DFT results

We ran r²SCAN+rVV10 on AuSb in Cmcm and found that its average Bader charge of Au is -0.53 e and its average Bader charge of Sb is 0.53 e.
We ran r²SCAN+rVV10 on Mo2NbFeSe8 in Pmm2 and found that its average atomic basin volume of iron from Bader analysis is 10.8 Å3, its average atomic basin volume of niobium from Bader analysis is 13.1 Å3, its average atomic basin volume of molybdenum from Bader analysis is 13.9 Å3 and its average atomic basin volume of selenium from Bader analysis is 24.6 Å3.
When CsNa2P in Pmmn is calculated with r²SCAN + spin-orbit coupling, the hole-band spin splitting is 0.00 meV, the valence-band linear Rashba/Dresselhaus spin-splitting coefficient is 0.00 eV Å, the conduction-electron spin splitting is 0.00 meV and the SOC-induced spin-splitting parameter α (conduction band) is 0.00 eV Å.
We ran DFT-r2SCAN on Al3FeY2 in P63/mmc and found that its Y 4d partial density of states at the Fermi level per eV per Y atom is 0.81, its Fe 3d partial density of states at the Fermi level per eV per Fe atom is 1.07 and its Al 3p partial density of states at the Fermi level per eV per Al atom is 0.23.
We ran r²SCAN+rVV10 on TaNiSe3 in P21/m and found that its formation enthalpy is -0.63 eV per atom.
We ran r²SCAN+U on α-FeSO4 in Cmcm and found that its zz component of the Fe electric-field-gradient tensor in its principal axis system is 16.9 ×10²¹ V/m², its (V_xx − V_yy)/V_zz at the Fe site is 0.38, its zz component of the S electric-field-gradient tensor in its principal axis system is 0.42 ×10²¹ V/m², its (V_xx − V_yy)/V_zz at the S site is 0.60, its magnitude of the S quadrupole coupling constant is 0.705 MHz and its highest NQR transition frequency for S is 0.373 MHz.
We ran r²SCAN shifted to the HSE06 gap on AlCaCsF6 in Imma and found that its long-wavelength index of refraction is 1.43, its high-frequency dielectric constant is 2.03, its optical constant n at 589 nm is 1.43, its Δn(λ → ∞) is 0.004, its birefringence at 589 nm is 0.005 and its Abbe number V_d is 100.
We ran DFT-r2SCAN on CaNi2Si2 in I4/mmm and found that its perceptual lightness L* is 72, its a* value is 5, its colour coordinate b* is 7 and its CIE 1976 a,b chroma is 8.